| formula | space group | system | theory | result |
|---|---|---|---|---|
| LiCuSe | #194 | - | HSE06+D3 | net magnetic moment μ 0.00 μB/atom |
| LiZnFeV2O8 | #8 | element: Li | r2SCAN+U | avg. E_bind of Li in the lattice 4.82 eV atom⁻¹; average voltage for full Li extraction 4.82 V; relative volume increase over the lattice with all lithium extracted 4.1 %; energy above competing phases after complete Li removal 90 meV/atom; V_avg for complete Li removal 4.82 V |
| NH2Se2Br2 | P-1 | - | r2SCAN+D4 | density 3.57 g cm⁻³ |
| HfNbGaC | #156 | - | r2SCAN | density 9.63 g cm⁻³; E_compound − E_competing phases 83 meV/atom; crystal binding energy relative to isolated atoms 6.48 eV atom⁻¹; N(EF) 0.36 per eV per atom |
| NbMnSb2 | P-3m1 | - | r2SCAN+rVV10 | ΔEf -0.21 eV atom⁻¹ |
| HfGeF8 | #66 | - | r2SCAN+rVV10 | density 5.06 g cm⁻³; E_compound − E_competing phases 14 meV/atom; crystal binding energy relative to isolated atoms 5.12 eV atom⁻¹ |
| LiSc3C4 | #71 | - | r2SCAN | G-modulus 103.4 GPa; modulus of elasticity in tension 248 GPa |
| CsLiAu2S2 | #67 | - | r2SCAN+rVV10 | ΔEf -0.77 eV atom⁻¹ |